Simulation summary

r²SCAN+rVV10 predicts that the reaction O-H* + Ti(NMe2)4 → O-Ti(NMe2)3* + HNMe2 (first ligand exchange) on hydroxylated monoclinic ZrO2(-111), with 2.3 terminal OH, 2.3 bridging OH and 2.3 H2O per nm² (1.33 nm² cell) has a ΔE<sub>ZPE</sub> of the intrinsic activation barrier (adsorbed state → TS) of -0.10 eV, a ZPE correction to the apparent activation barrier, measured from the separated reactants of -0.08 eV, a ZPE shift of the initial-state adsorption energy (before reaction) of 0.02 eV and a ZPE contribution to the overall reaction energy, with reactants and products both at infinite separation of 0.00 eV.
r²SCAN+rVV10 gives the etch step (*Si)2(*SiI)SiI + MeOH(g) → (*Si)2(*SiI)Si(OCH3) + HI(g) (MeOH replacing I) on Si(100)-(2×1), with one I on each dimer atom (1.18 nm² cell) (remark: includes the strain of a crowded layer) a vibrational zero-point correction to ΔE‡ with respect to the pre-reaction adsorption complex of -0.08 eV, a change in zero-point energy from the separated reactants to the transition state of -0.07 eV, a zero-point energy term in the adsorption energy of the pre-reaction complex of 0.01 eV and a zero-point vibrational energy (ZPVE) correction to the reaction energy, with reactants and products at infinite separation of -0.10 eV.
r²SCAN+rVV10 gives the reaction O-H* + O-Ta(OEt)4* → (O)2Ta(OEt)3* + EtOH (later ligand exchange; following O-H* + Ta(OEt)5 → O-Ta(OEt)4* + EtOH; the grafted Ta is bonded to one O and one OH of the surface) on amorphous SiO2 with 4.1 OH per nm² (1.45 nm² cell) (remark: one patch of a glass that a learned potential made) a ΔE<sub>ZPE</sub> for the activation barrier of -0.11 eV and a change in zero-point energy on reaction to the separated products of -0.06 eV.
r²SCAN+rVV10 gives the etch step *TiCl2 + *O + HF(g) + H2O(g) → *TiCl2-F + *O-H + H2O(g), where F is shared with Ti (HF splitting its H-F bond over TiCl2 and O, with H2O as the proton's relay) on chlorinated (110) surface of rutile TiO<sub>2</sub> bearing 2.6 Cl/nm² at terminal sites and 2.6 Cl/nm² at bridging sites (initial bond lengths of one Ti at the site: Ti–O 1.83, 1.84, 1.96, 2.01 Å and Ti–Cl 2.47, 2.50 Å, 1.15 nm² cell) (remark: includes the strain of a crowded layer; sensitive to the slab's thickness; the saddle covers only a later part of the step) a change in zero-point energy from the adsorbed state to the transition state of 0.00 eV and a zero-point vibrational energy correction to the TS energy, with separated reactants as the zero of energy of 0.16 eV.